Calculated properties

A Ga atom (bonded to 5 O at 1.86 to 2.09 Å) in underdense amorphous InGaZnO₄ of density 5.24 g/cm³ (defect-free quenched configuration #3) was studied in HSE06 on r2SCAN geometries (remark: such values missed their lab check; a learned potential made the glass), where its quadrupole interaction constant C_Q of the ⁷¹Ga nucleus equals -10.6 MHz.